When hexagonal CeHSe (space group P6_3/mmc) is calculated with r2SCAN, the ⟨q_Bader⟩(Ce) is 1.80 e, the ⟨q_Bader⟩(H) is -0.60 e and the ⟨q_Bader⟩(Se) is -1.20 e.